HSE06 on r²SCAN geometries run on amorphous InGaZnO4 (cooled at 3 K/ps), O atom (neighbours Ga at 1.96 Å (which has 5 O), Zn at 2.04 Å (4 O), Zn at 2.10 Å (5 O), In at 2.17 Å (6 O); 2.57 Å from the defect) at interstitial H (charge 0; as H on metal; nearest metals Zn at 1.7 Å, Zn at 1.8 Å, Ga at 2.9 Å, Zn at 3.4 Å and Zn at 3.5 Å) (remark: a learned potential made the glass; this form is never the stable one in HSE06) finished: ¹⁷O isotropic hfcc = -10.7 MHz, principal ¹⁷O HFCC (smallest in magnitude) = -1.0 MHz, intermediate-magnitude principal value of the ¹⁷O hyperfine tensor = -1.2 MHz, oxygen-17 principal hyperfine parameter A of largest magnitude = -30.0 MHz